At the DFT (r2SCAN) level, an In atom (with a share of the trapped electrons; neighbours O at 2.07, 2.20, 2.33 and 2.39 Å; nearest metal In at 2.76 Å; 3.21 Å from the defect) at interstitial H (charge -1; as a hydroxyl; nearest metals In at 2.5 Å, In at 2.5 Å, In at 2.8 Å, Zn at 2.8 Å and In at 3.0 Å) in amorphous InGaZnO4 (cooled at 270 K/ps) (remark: not checked against measurements; a learned potential made the glass; metals trap two of the electrons, and in HSE06 such forms are almost never as stable as charge +1; without the cell's charged background, about 0.2 eV higher per unit of positive charge; with the core hole its sign may differ) shows an initial-state chemical shift of the In 1s binding energy from its mean in the defect-free film of 0.19 eV and an initial-state ΔBE(In 1s) vs. the same atom without the defect of -0.30 eV.